Computed values

Q: What does scalar-relativistic ωB97M-V give for the boron–indium neutral-atom pair in isolation (lowest electronic state found, head-on collision, by centre-of-mass energy) (remark: not checked against measurements)?
A: The distance of closest approach at 1000 eV is 0.3954 Å and the distance of closest approach at 3000 eV is 0.251 Å.